DFT results

LDA gives trigonal Mo3 S7 Te1 W1 (P3m1) (remark: doubtful: it includes the strain energy of another functional's geometry) an E_f of -0.94 eV/atom.
Experiment gives Si0.5Ge0.5 (alloy, amorphous) an optical gap of 1.45 eV (film, hydrogenated a-Si,Ge:H, about 50 at.% Ge, glow discharge, Tauc plot). WC gives tetragonal Ge1 Si1 (I-4m2) a theoretical bandgap of 0.38 eV.
SCAN predicts that rock-salt ScS (Fm-3m) has a DOS near EF (about ±0.2 eV) of 0.513 states/eV per atom and an average Fermi velocity of 7.542 10⁵ m/s.
PBE predicts that orthorhombic Cu2 Ga1 In1 O4 (Pnnm) (+2% (100) biaxial strain) has a theoretical bandgap of 0.27 eV.
PBE gives a free-standing 2D crystal of Cl1 Sc1 Te1 (uniaxial strain of +3.6% in the sheet plane, transverse to the shortest primitive vector, no Poisson relaxation) a VBM depth below vacuum of 6.87 eV.
PBE+U gives rhombohedral Bi1 Cr3 Na2 O8 (R-3m) an E_f of -2.05 eV/atom.
PBE+D3(BJ) predicts that monoclinic In6 S1 Se4 Te1 (Cm) has a V/N of 26.3 Å³/atom.
r2SCAN predicts that hexagonal Fe1 In1 Mn4 O7 (P63/mmc) has a maximum local spin moment of 4.460 Bohr magnetons.